{"compound": "cubic Sc4Pd3PtBi4", "space_group": "P-43m", "method": "r2SCAN meta-GGA", "V/N [Å³/atom]": 22.6}
{"compound": "rhombohedral In2Al5P3Sb4", "space_group": "R3m", "method": "DFT (PBEsol)", "V/N [Å³/atom]": 26.7}